Q: What does CHGNet 0.3.0 (machine-learned potential) give for NiAl₃ [R3̄m] (+1.5% biaxial strain in the (0001) plane)?
A: The elastic strain energy is 2.208 meV atom⁻¹ and the average in-plane stress (tensile positive) is 1.612 GPa.

Q: What does EAM (force field) give for TiMoAl₄ [Amm2] (-1% biaxial strain in the (010) plane) (remark: doubtful: it relaxed to a cell whose proportions differ from the given one's by over 8%)?
A: The elastic strain energy is 0.588 meV atom⁻¹ and the average in-plane stress (tensile positive) is -0.556 GPa.